ScGe2SbTe5 (space group P3m1) by DFT-LDA → cell volume per atom 28 Å³ per atom
orthorhombic MnFe2Co2 (space group Fmmm, orthorhombic) by MEAM (force field) (remark: doubtful: it relaxed to a cell whose proportions differ from the given one's by over 8%) → Hill shear modulus 43.61 GPa, VRH-averaged elastic modulus E 121.4 GPa, Poisson's ratio (Voigt–Reuss–Hill average) 0.392, longitudinal sound velocity vl (polycrystalline) 5.452 km/s, transverse elastic wave velocity in the polycrystal 2.302 km/s, θD from elastic constants 343.5 K